Q: What does DFT-r2SCAN give for Zn_Mo in AlB2-type MoB2 (1 out of 8)?
A: The energy of substitution is 1.58 eV.

Q: What does rVV10 give for Pt_Ta in 2H-TaSe2 (P6_3/mmc) (1 out of 8) (remark: doubtful: the cell may not be fully relaxed)?
A: The energy of substitution is 1.52 eV.

Task: estimate the DFT-HSE06 result for Mg_Sc in Sc2MoGa5 (I4mm) (1 out of 8).
Answer: energy of substitution 1.38 eV

Q: What does DFT-HSE06 give for Cl_S in GaPSSe3 (P1) (1 out of 6)?
A: The energy of substitution is 0.23 eV.

Task: estimate the PBEsol+D3(BJ) result for Pb_Al in ordered Ga0.75Al0.25P (C222_1) (1 out of 8) (remark: doubtful: it includes the strain energy of another functional's geometry).
Answer: energy of substitution 2.66 eV

Q: What does optB86b-vdW give for Br_S in Y4SeS2 (R-3m) (1 out of 8) (remark: doubtful: it includes the strain energy of another functional's geometry)?
A: The energy of substitution is 2.19 eV.

Q: What does r2SCAN-L give for Pt_Cd in wurtzite-stannite Cu2CdSiS4 (1 out of 4) (remark: doubtful: it includes the strain energy of another functional's geometry)?
A: The energy of substitution is 2.22 eV.

Q: What does rev-vdW-DF2 give for Mo substituting for Ta in 2H-TaS2 (P63/mmc) (1 in 8) (remark: doubtful: it includes the strain energy of another functional's geometry)?
A: The energy of substitution is 0.66 eV.